Q: What does LDA give for SrGeS<sub>2</sub> (space group P4/mmm)?
A: The harmonic mean of the directional hole effective masses is 0.093 mₑ, the Hill shear modulus is 36.22 GPa, the VRH Young's modulus is 91.33 GPa, the stiffness matrix element C11 is 116.5 GPa and the stiffness matrix element C12 is 56.43 GPa.

Q: What does PBEsol give for 9R perovskite barium metasilicate ((0001) biaxial strain, ε = +1.5%)?
A: The harmonic mean of the directional hole effective masses is 1.761 mₑ and the average in-plane stress (tensile positive) is 4.982 GPa.

Q: What does r2SCAN give for ZnHgCd<sub>2</sub>S<sub>4</sub> (space group Pm)?
A: The harmonic mean of the directional hole effective masses is 0.362 mₑ.

Task: estimate the rVV10 result for C<sub>17</sub>H<sub>13</sub>F<sub>3</sub>O<sub>5</sub>S (space group P-1).
Answer: harmonic mean of the directional hole effective masses 2.104 mₑ